stibnite Sb<sub>2</sub>S<sub>3</sub>, Li<sub>i</sub> / DD-RSH-CAM (remark: this charge state isn't settled) / nearest-neighbour Li–S distance, charge state -1: 2.30 angstrom